## ZnNiRhTa [I4̄m2, no. 119]
r²SCAN results
remark: doubtful: the average over energy may be far from the value at the Fermi level itself, and can even change the other way
density of electronic states g(E) within roughly 0.2 eV on either side of the Fermi level: 0.527 states/eV per atom
mean magnitude of the group velocity on the Fermi surface: 1.621 10⁵ m/s